First-principles data

Q: What does HSE06 on r2SCAN geometries give for a Ga atom (bonded to 4 O; 3.65 Å from the defect) at an O vacancy (charge +2; the missing O was bonded to 2 In and 2 Ga; nearest metals In at 2.3 Å, Ga at 2.5 Å, In at 2.6 Å, Ga at 3.0 Å and Ga at 3.3 Å) in a-InGaZnO₄ at a low density of 5.53 g/cm³ (remark: such values missed their lab check; a learned potential made the glass)?
A: The nuclear quadrupole coupling constant C_Q of ⁷¹Ga is 23.5 MHz.